Q: What does optB88-vdW//rev-vdW-DF2 give for an adlayer of atomic H on Al-terminated D023-ZrAl3(110) (1.47 nm² cell) (remark: not checked against measurements; the surface itself rearranges)?
A: The mean formation energy per adsorbate (23.8 per nm², against H2(g)) is -0.03 eV.